DFT results

| Crystal | Space group | Method | Result |
|---|---|---|---|
| CuAlF₆ | R3̄ | r2SCAN meta-GGA | averaged Cu self-IFC 393 N/m; averaged Al self-IFC 340 N/m; averaged F self-IFC 161 N/m |
| BaAg(CO3)2 | C2/c | r2SCAN meta-GGA | averaged Ag self-IFC 123 N/m; averaged Ba self-IFC 104 N/m; averaged C self-IFC 817 N/m; averaged O self-IFC 358 N/m |
| ScB₂C₂ | Pbam | r2SCAN meta-GGA | averaged Sc self-IFC 169 N/m; averaged B self-IFC 402 N/m; averaged C self-IFC 443 N/m |
| BaLa₂Se₄ | Cmcm | r2SCAN+rVV10 | averaged Ba self-IFC 62 N/m; averaged La self-IFC 115 N/m; averaged Se self-IFC 75 N/m |
| Hf6Al2N | Fm-3m | r2SCAN meta-GGA | averaged Hf self-IFC 156 N/m; averaged Al self-IFC 97 N/m; averaged N self-IFC 191 N/m |
| MgGa₂SnN₄ | I4̄2m | r2SCAN meta-GGA | averaged Mg self-IFC 200 N/m; averaged Ga self-IFC 268 N/m; averaged Sn self-IFC 385 N/m; averaged N self-IFC 272 N/m |
| Y2FeAlO6 | P21/c | r2SCAN+U | averaged Y self-IFC 229 N/m; averaged Fe self-IFC 269 N/m; averaged Al self-IFC 296 N/m; averaged O self-IFC 202 N/m |
| Ba₂TmRuO₆ | Fm3̄m | r2SCAN meta-GGA | averaged Ba self-IFC 93 N/m; averaged Tm self-IFC 260 N/m; averaged Ru self-IFC 555 N/m; averaged O self-IFC 171 N/m |
| ZnSeO₃·H₂O | P2₁/c | r2SCAN+rVV10 | averaged Zn self-IFC 142 N/m; averaged H self-IFC 266 N/m; averaged Se self-IFC 545 N/m; averaged O self-IFC 311 N/m |
| B20 CoSi | P213 | r2SCAN meta-GGA | averaged Co self-IFC 218 N/m; averaged Si self-IFC 206 N/m |
| MnAlCr₄S₈ | F4̄3m | r2SCAN meta-GGA | averaged Mn self-IFC 123 N/m; averaged Al self-IFC 155 N/m; averaged Cr self-IFC 175 N/m; averaged S self-IFC 141 N/m |
| CaMgCoF₆ | P3̄1c | r2SCAN+U | averaged Ca self-IFC 143 N/m; averaged Mg self-IFC 204 N/m; averaged Co self-IFC 223 N/m; averaged F self-IFC 109 N/m |
| BiMn₂O₂(PO₄) | Pnma | r2SCAN+U | averaged Bi self-IFC 238 N/m; averaged Mn self-IFC 148 N/m; averaged P self-IFC 974 N/m; averaged O self-IFC 268 N/m |
| Mg₂Ga₂SeS₄ | P3̄m1 | r2SCAN+rVV10 | averaged Mg self-IFC 92 N/m; averaged Ga self-IFC 175 N/m; averaged Se self-IFC 105 N/m; averaged S self-IFC 141 N/m |
| La4Cu4O4Se3S | P4mm | r2SCAN meta-GGA | averaged La self-IFC 182 N/m; averaged Cu self-IFC 37 N/m; averaged O self-IFC 141 N/m; averaged Se self-IFC 97 N/m; averaged S self-IFC 98 N/m |
| Rb₂Nb₆VCl₁₈ | R3̄ | r2SCAN+U | averaged Rb self-IFC 20 N/m; averaged Nb self-IFC 294 N/m; averaged V self-IFC 97 N/m; averaged Cl self-IFC 97 N/m |
| KHoP₄O₁₂ | C2/c | r2SCAN meta-GGA | averaged K self-IFC 32 N/m; averaged Ho self-IFC 223 N/m; averaged P self-IFC 1039 N/m; averaged O self-IFC 392 N/m |
| HoAsSe | Pnma | r2SCAN meta-GGA | averaged Ho self-IFC 123 N/m; averaged As self-IFC 100 N/m; averaged Se self-IFC 119 N/m |
| Ca₂TeSe | R3̄m | r2SCAN+rVV10 | averaged Ca self-IFC 71 N/m; averaged Te self-IFC 85 N/m; averaged Se self-IFC 75 N/m |
| NiScF₆ | R3̄ | r2SCAN+U | averaged Ni self-IFC 380 N/m; averaged Sc self-IFC 276 N/m; averaged F self-IFC 123 N/m |
| CaLaGaO4 | Pnma | r2SCAN meta-GGA | averaged Ca self-IFC 148 N/m; averaged La self-IFC 185 N/m; averaged Ga self-IFC 360 N/m; averaged O self-IFC 172 N/m |
| Cu2ZnGeSe2S2 | Fmm2 | r2SCAN meta-GGA | averaged Cu self-IFC 69 N/m; averaged Zn self-IFC 92 N/m; averaged Ge self-IFC 204 N/m; averaged Se self-IFC 146 N/m; averaged S self-IFC 150 N/m |
| Aurivillius-phase Bi₂W₂O₉ | Pbcn | r2SCAN meta-GGA | averaged Bi self-IFC 185 N/m; averaged W self-IFC 752 N/m; averaged O self-IFC 234 N/m |
| GdFe(CN)₆·4H₂O | Cmcm | r2SCAN+rVV10 | averaged Gd self-IFC 237 N/m; averaged Fe self-IFC 529 N/m; averaged C self-IFC 721 N/m; averaged O self-IFC 576 N/m; averaged N self-IFC 649 N/m; averaged H self-IFC 273 N/m |
| LaAuSb | P6₃/mmc | r2SCAN+rVV10 | averaged La self-IFC 103 N/m; averaged Au self-IFC 72 N/m; averaged Sb self-IFC 107 N/m |
| CeAsO4 | P21/c | r2SCAN+U | averaged Ce self-IFC 162 N/m; averaged As self-IFC 793 N/m; averaged O self-IFC 251 N/m |
| Na₂Al(OH)₄Cl | P4/nmm | r2SCAN meta-GGA | averaged Na self-IFC 46 N/m; averaged Al self-IFC 477 N/m; averaged O self-IFC 409 N/m; averaged H self-IFC 276 N/m; averaged Cl self-IFC 40 N/m |
| Ag(AsF6)2 | P-1 | r2SCAN+rVV10 | averaged Ag self-IFC 192 N/m; averaged As self-IFC 802 N/m; averaged F self-IFC 191 N/m |
| BTe | R-3m | r2SCAN+rVV10 | averaged B self-IFC 229 N/m; averaged Te self-IFC 180 N/m |
| BaCu₄TiO(PO₄)₄ | P42₁2 | r2SCAN meta-GGA | averaged Ba self-IFC 79 N/m; averaged Cu self-IFC 229 N/m; averaged Ti self-IFC 491 N/m; averaged P self-IFC 968 N/m; averaged O self-IFC 339 N/m |
| ZnRh₂Se₄ | Fd3̄m | r2SCAN meta-GGA | averaged Zn self-IFC 80 N/m; averaged Rh self-IFC 253 N/m; averaged Se self-IFC 168 N/m |
| BeSiSb2 | I-42d | r2SCAN+rVV10 | averaged Be self-IFC 118 N/m; averaged Si self-IFC 180 N/m; averaged Sb self-IFC 164 N/m |